First-principles data

Crystal & System & Theory & Remark & Work function [eV] \\
\hline
Sn$_3$SSe$_3$Te$_2$ & isolated sheet & DFT-PBEsol & doubtful & 5.36 \\